Computed values

compound	symmetry	case	functional	remark	formation energy [eV/atom]
V7Ge	Pm-3	-	MACE-MPA-0 (machine-learned potential)	-	-0.16
Cu2HgTiS4	I-42m, #121	-	LDA	-	-0.70
HfZrBi2S2	Imm2, #44	-	PBEsol	-	-0.81
HgCd3STe3	R3m, #160	-	PBEsol	-	-0.35
Hf2W3Pt	R-3m, #166	-	mBEEF	-	-0.34
MgCdZn4Se2Te4	C222, #21	-	r2SCAN	-	-0.70
YPt2In	Fm-3m	-	SCAN	doubtful: it includes the strain energy of another functional's geometry	-1.06
Li2Mg2AsP	P-4m2, #115	superlattice period 1 + 1	PET-OMAD-S (machine-learned potential)	-	-0.75
YInOSe2	P4/nmm, #129	-	SevenNet-l3i5 (machine-learned potential)	-	-1.75
Mo4Pt3Ag	Cmm2, #35	-	rev-vdW-DF2	doubtful: it includes the strain energy of another functional's geometry	-0.11
CsLiSe	P4/nmm	-	PBEsol	-	-1.21
AlTe	I4/mcm	-	PET-OMat-S (machine-learned potential)	-	-0.16
SrAgAsO4	Cmcm, #63	-	r2SCAN	-	-1.81
SrCd2O3	Immm, #71	-	MACE-MPA-0+D3(BJ) (machine-learned potential)	-	-1.74
Ga2Al4P3Sb3	P-4m2	-	LDA	-	-0.30
MnRhPtZn	F-43m, #216	-	r2SCAN	-	-0.59